With DFT (r2SCAN), we obtain for the point defect Ga(Si) in ZrCoSi (Pnma) (1 in 8) a density of states N(E) averaged over approximately E_F ± 0.4 eV of 0.651 states/eV per atom.